Simulation summary

Compound, Symmetry, Method, Result
Be1 Ga4 Ge1 P8 Sn1 Zn1, P-42m, DFT-r2SCAN, ε_misfit on Si(001) (best match with symmetry retained) 0.0 %; area of the smallest cell lattice-matched to silicon (001) to within 2% 30 Å²; lattice mismatch strain with Si(001) for the best simple match that retains symmetry 0.0 %; misfit strain for the best simple lattice match to Si(001) 0.0 %
cubic CdS(111)A/rhombohedral InSe(0001) heterointerface, -, r²SCAN+rVV10 with HSE06 band edges, valence band offset ΔE_v (positive if lower in InSe) 0.266 eV; conduction band offset ΔE_c (positive if lower in InSe) 1.25 eV